| formula | space group | case | method | result | expt. |
|---|---|---|---|---|---|
| AuAg3In2 | P-6m2 | at 2 GPa | PBEsol | lattice constant a 4.702 Å; lattice constant c 5.696 Å; density 11.43 g/cm³; mean distance to the nearest neighbour 2.749 Å; shortest distance from In to its first shell of neighbours 2.714 Å; longest distance from In to its first shell of neighbours 3.072 Å | - |
| ZrSi2O6 | C222 | at 2 GPa | PBEsol | lattice constant a 5.153 Å; lattice constant b 9.816 Å; lattice constant c 5.975 Å; density 2.674 g/cm³; mean distance to the nearest neighbour 1.651 Å | - |
| zinc blende FeN | F-43m | - | PBEsol | lattice constant a 4.187 Å; density 6.320 g/cm³; mean distance to the nearest neighbour 1.813 Å | a = 4.33 Å (γ″, zincblende) |
| CoPt5Ge5 | P21/m | - | PBE | lattice constant a 6.297 Å; lattice constant b 3.631 Å; lattice constant c 15.83 Å; β of the conventional cell 94.30 ° | - |